Computed values

When the holmium chromium boride Ho₃CrB₇ (Cmcm, orthorhombic) is calculated with DFT (r2SCAN), the mean Bader basin volume (Ho) is 14.3 Å³, the mean Bader basin volume (Cr) is 9.6 Å³ and the mean Bader basin volume (B) is 10.4 Å³. When the potassium magnesium neptunium chloride KMgNpCl₆ (P3̄1c, trigonal) is calculated with r2SCAN+rVV10, the electron density of states mass is 24 m_e, the effective density of conduction states at 300 K is 2.9e+21 per cm³, the distance to the next conduction band of its spin is 0.00 eV, the distance to the conduction bottom of the other spin is 0.84 eV, the hole density of states mass is 23 m_e and the effective density of valence states at 300 K is 2.7e+21 per cm³. When intermetallic TaPd₈Al₂ (C2/m, monoclinic) is calculated with DFT (r2SCAN), the interband ε2 (0.5 eV) is 88, the interband ε2 (0.75 eV) is 47, the interband ε2 (1 eV) is 34, the interband ε2 (1.25 eV) is 27, the interband ε2 (1.5 eV) is 25 and the interband ε2 (2 eV) is 25. We ran DFT (r2SCAN) on Sc₆Se₅S (C2/m, monoclinic) and found that its electrons per atom (filled shells, Sc 3d) is 2.0, its band centre from the Fermi level (filled shells, Sc 3d) is -3.13 eV, its electrons per atom (filled shells, Se 4p) is 4.8, its band centre from the Fermi level (filled shells, Se 4p) is -4.90 eV, its electrons per atom (filled shells, S 3p) is 4.5 and its band centre from the Fermi level (filled shells, S 3p) is -6.04 eV. We ran DFT (r2SCAN) on the cesium rubidium cadmium fluoride Cs₃RbCd₂F₉ (P3̄m1, trigonal) and found that its mean Bader charge (Cs) is 0.92 e, its mean Bader charge (Rb) is 0.90 e, its mean Bader charge (Cd) is 1.56 e and its mean Bader charge (F) is -0.76 e. When intermetallic Ti₂CrGa (P4/mmm, tetragonal) is calculated with DFT (r2SCAN), the electrons per atom (filled shells, Ti 3d) is 2.9, the band centre from the Fermi level (filled shells, Ti 3d) is -1.56 eV, the electrons per atom (filled shells, Cr 3d) is 5.2, the band centre from the Fermi level (filled shells, Cr 3d) is -1.38 eV, the electrons per atom (filled shells, Ga 4s) is 1.2 and the band centre from the Fermi level (filled shells, Ga 4s) is -6.82 eV. We ran r2SCAN shifted to the HSE06 gap on BaV(BF₄)F₆ (Pnma, orthorhombic) and found that its refractive index at 589 nm (along a) is 1.55, its refractive index at 589 nm (along b) is 1.55 and its refractive index at 589 nm (along c) is 1.56. We ran hybrid DFT (HSE06) on AgBrCl (Cm, monoclinic) and found that its sizes of the largest moments within atomic spheres (Ag) is 0.34 μB, its sizes of the largest moments within atomic spheres (Br) is 0.28 μB and its sizes of the largest moments within atomic spheres (Cl) is 0.20 μB.